Simulation summary

Calculations on HfZrMo4 (F-43m) with DFT (r2SCAN) yield an electronic density of states near the Fermi level (within about 0.4 eV) of 0.529 states/eV per atom. Calculations on a (11-20) slab of CoCu intermetallic (P-6m2, No. 187) (slab thickness = 8.6 Å) with PW91 yield an electronic density of states near the Fermi level (within about 0.2 eV) of 1.084 states/eV per atom and a largest local spin magnetic moment μ_spin of 1.726 μ_B.